{"compound": "Si (silicon)", "system": "substitutional thallium dopant (TlSi)", "method": "r²SCAN with HSE06 band edges", "remark": "spin-orbit coupling matters here, and is left out; this method missed its lab check", "acceptor level (0/-) above Ev [eV]": 0.29, "acceptor level (0/-) below Ec [eV]": 0.85, "expt.": "Si (Fd-3m): defect level above the valence band = 0.246 eV (for Tl, acceptor, substitutional), defect level above the valence band = 0.26 eV (for Tl, 300 K, acceptor)"}